Within HISS, a neutral germanium-on-silver antisite defect (Ge_Ag) in AgY2Ge2 (P4/mbm, #127) (30-atom cell) is found to have an average DOS within approximately ±0.4 eV of the Fermi level of 0.298 states/eV per atom.

Ag substituting for Ni (12-fold site) in Ca3Ni7B2 (C2/m) (1 in 21) was studied in HSE06, where its average DOS within approximately ±0.4 eV of the Fermi level equals 0.242 states/eV per atom.

Within BEEF-vdW, Zn2PbTe4 (Fmm2) is found to have an average DOS within approximately ±0.4 eV of the Fermi level of 0.322 states/eV per atom.

Cu3Pt2Mo3 (P-4m2, #115) was studied in HSE06, where its average DOS within approximately ±0.4 eV of the Fermi level equals 0.423 states/eV per atom.